Calculated properties

ScTaO4 in #4; DFT (PBEsol); incompressibility 202 GPa
Mg2FeGa3 in #63; DFT (PBEsol); incompressibility 84 GPa
CaCo2BP in #107; SevenNet-l3i5 (machine-learned potential); incompressibility 84 GPa
Pb6STe5 in #164; PET-OMat-S (machine-learned potential); incompressibility 39 GPa
SrMnPdAs2 in #119; DFT (PBEsol); incompressibility 66 GPa
Sc2Au3In in #164; PET-OMat-S (machine-learned potential); incompressibility 94 GPa
Os4SiGe3 in R3; SevenNet-0 (machine-learned potential); incompressibility 175 GPa
CrMoRu6Al4 in #38; MACE-MPA-0 (machine-learned potential); incompressibility 246 GPa
CdHg2Zn2Se5 in #160; PET-MAD-S 1.6 (machine-learned potential); incompressibility 51 GPa
Hf4TaN4 in #87; DFT (PBEsol); incompressibility 263 GPa
SrRh2Al2 in #129; PET-OMat-S (machine-learned potential); incompressibility 88 GPa
Nb5Sn in #65; DFT (PBEsol); incompressibility 175 GPa